DFT results

[PBE0-D3(BJ)] gaseous SnH2(thf), thf: tetrahydrofuran: molecular dipole moment = 4.44 D, E_HOMO = -5.66 eV, calculated ε_LUMO − ε_HOMO = 4.67 eV, zero-point vibrational correction = 342.9 kJ mol⁻¹, S°_298 = 396 J/(mol K), strongest infrared absorption peak, harmonic wavenumber = 1659 cm-1